Within r2SCAN+rVV10, a wurtzite Al₀.₆₇Sc₀.₃₃N(0001) capacitor with short-circuited Pt(111) electrodes (8 cation planes thick, ordered alloy with zigzag chains of the rarer cation, fcc Pt strained to fit the film, abrupt single-domain model, with 1/3 H added for each outermost cation at its top interface, polarized away from the top interface, at the interface that the polarization points away from) (remark: not checked against measurements) is found to have an areal density of contacts from the film's Al to the electrode's Pt of 7.2 per nm², a shortest length of contacts from the film's Al to the electrode's Pt of 3.04 Å and a mean length of contacts from the film's Al to the electrode's Pt of 3.05 Å.
a wurtzite AlN(0001) capacitor with short-circuited Pt(111) electrodes (6 cation planes thick, fcc Pt strained to fit the film, abrupt single-domain model, at the interface that the polarization points toward) was studied in r2SCAN+rVV10 (remark: not checked against measurements; an electrode reconstructed), where its areal density of contacts from the film's Al to the electrode's Pt equals 24.0 per nm², its shortest length of contacts from the film's Al to the electrode's Pt equals 2.53 Å and its mean length of contacts from the film's Al to the electrode's Pt equals 2.72 Å.